Simulation summary

With HSE06 on r²SCAN geometries, we obtain for the recoil ejection of HfF5 from the surface of m-HfO$_2$(-111) fluorinated to 18.3 F atoms/nm² (collective kick of the HfF$_5$ unit (shared ligands in) along the surface normal, outward, 3 Hf–O and 7 F–Hf bonds to the surface, Hf at −1.78 Å relative to the highest atom, 1.31 nm² cell, 0 K) (remark: not checked against measurements) a ΔE for removal of neutral HfF$_5$ to infinity (all atoms frozen) of 18.88 eV.